formula & space group & system & functional & total magnetic moment per atom [μB per atom] \\
\hline
Fe$_6$CoPdNi$_2$ & P4mm & +3% [100] uniaxial strain, lateral dimensions fixed & DFT-PBEsol & 1.9 \\